Calculated properties

Tl₂Fe₃S₄ (#72) was studied in DFT (r2SCAN), where its single-crystal elastic constant C44 equals 18.1 GPa, its single-crystal elastic constant C55 equals 15.0 GPa and its single-crystal elastic constant C66 equals 23.1 GPa.

Within r²SCAN+rVV10 shifted to the HSE06 gap, C₁₁H₆ClN₄O₃Re (#2) is found to have a zero-frequency electronic refractive index of 2.05, a clamped-ion dielectric permittivity ε(∞) of 4.22, a refractive index at 589 nm of 2.32, a birefringence Δn at long wavelengths of 0.430, an optical anisotropy Δn (589 nm) of 0.699 and an absorption threshold for vertical transitions at α = 1 μm⁻¹ of 2.25 eV.

Within DFT (r2SCAN), LiYbNb2O6F (I-4m2) is found to have an E_f of -3.06 eV/atom.

PbSn(AsO₄)₂ (#12) was studied in DFT (r2SCAN), where its unsigned quadrupole coupling constant (QCC) of As equals 59.3 MHz and its highest NQR transition frequency for As equals 29.7 MHz.

thoreaulite (SnTa₂O₆) was studied in DFT (r2SCAN), where its EFG tensor eigenvalue V_zz for Sn equals -20.6 ×10²¹ V/m², its EFG asymmetry (Sn) equals 0.25, its EFG tensor eigenvalue V_zz for Ta equals 10.6 ×10²¹ V/m², its EFG asymmetry (Ta) equals 0.41, its unsigned quadrupole coupling constant (QCC) of Ta equals 809 MHz and its highest NQR transition frequency for Ta equals 170 MHz.

Within DFT (r2SCAN), CdAsP (#24) is found to have an average volume per atom of 23.9 Å3/atom.

Within DFT (r2SCAN), MnPd₆Cu (#123) is found to have a G of 52.7 GPa, a Young's modulus of 143 GPa, a Poisson ratio (ν) of 0.36, a crystal density of 10.8 g/cc, a bulk modulus (K) of 169 GPa and a universal anisotropy index A^U of 1.2.

Within DFT (r2SCAN), La₂AuZn₂ (#12) is found to have a single-crystal elastic constant C44 of 24.7 GPa, a single-crystal elastic constant C55 of 14.2 GPa, a single-crystal elastic constant C66 of 15.0 GPa, a single-crystal elastic constant C15 of 2.0 GPa, a single-crystal elastic constant C25 of 5.8 GPa and a single-crystal elastic constant C35 of 4.1 GPa.

Within r²SCAN+U, Ba4MnSb3O12 (Im-3m) is found to have a Ba 5p orbital occupancy per atom of 5.9, a barycentre of the filled part of the Ba 5p band referenced to the Fermi energy of -13.44 eV, a Mn 3d orbital occupancy per atom of 5.1, a barycentre of the filled part of the Mn 3d band referenced to the Fermi energy of -4.22 eV, a Sb 5s orbital occupancy per atom of 0.9 and a barycentre of the filled part of the Sb 5s band referenced to the Fermi energy of -9.69 eV.

monoclinic Nb₆C₅ (#12) was studied in DFT (r2SCAN) (remark: metallic, and in good metals electrons carry most of the heat), where its electronic heat conductivity λ_e at 300 K by the Wiedemann–Franz–Lorenz law equals 21 W/(m K), its Pugh's ratio B/G equals 1.47, its longitudinal elastic wave velocity (v_l) equals 7.88 km s⁻¹, its S-wave velocity V_S equals 4.70 km s⁻¹, its v_m equals 5.20 km s⁻¹, its Debye temperature θ_D equals 673 K and its κ_min equals 1.8 W/(m K).

Within r²SCAN + spin-orbit coupling, CsK₂F₃ (#164) is found to have a SOC-induced valence-band spin splitting of 0.00 meV, a valence-band spin-splitting coefficient α of 0.00 eV Å, a spin splitting Δ_CB of 0.00 meV and a spin-splitting coefficient α_CB of 0.00 eV Å.

LaCo₆Ge₄ (#187) was studied in DFT (r2SCAN), where its magnetization M equals 0.00 μB per atom.